First-principles data

Compound	Functional	Remark	Result
single Cu adatom on Al(111) with Zn in a quarter of its top layer	transition-state theory on RPBE with r2SCAN+rVV10's prefactor	not checked against measurements; the added element's arrangement is assumed; only a scale, as the barrier is under 3 kT	hop frequency per pathway in the easiest direction at 400 °C 2.3e+11 s⁻¹
a single W adatom on two layers of pseudomorphic Ru on Pt(111)	transition-state theory on r2SCAN+rVV10	not checked against measurements; the program warned about an electronic state; the added element's arrangement is assumed; the prefactor is assumed, and may be tenfold off	hop frequency per pathway in the easiest direction at 25 °C 51 s⁻¹; hop frequency per pathway in the easiest direction at 100 °C 11000 s⁻¹; hop frequency per pathway in the easiest direction at 250 °C 5.2e+06 s⁻¹; hop frequency per pathway in the easiest direction at 400 °C 1.7e+08 s⁻¹